Q: What does r2SCAN+rVV10 give for NaAg2IrCl8 [P2/m]?
A: The magnetization M is 0.16 μB/atom.

Q: What does r2SCAN+U give for Fe3Cr2V(PO4)6 [P1]?
A: The magnetization M is 0.08 μB/atom.

Q: What does r2SCAN+rVV10 give for Rb3Sc2TiTe6 [C2/m]?
A: The magnetization M is 0.00 μB/atom.

Task: estimate the r2SCAN result for Mn2Co4Ga2C [I4/mmm].
Answer: magnetization M 1.11 μB/atom

Q: What does r2SCAN give for α-Eu2GeS4?
A: The magnetization M is 2.00 μB/atom.

Q: What does r2SCAN+U give for LiMnScF6 [P-31c]?
A: The magnetization M is 0.00 μB/atom.

Q: What does r2SCAN+rVV10 give for HgMnGa4Se8 [C2]?
A: The magnetization M is 0.00 μB/atom.

Q: What does r2SCAN give for NbNi3Pt4 [I4/mmm]?
A: The magnetization M is 0.00 μB/atom.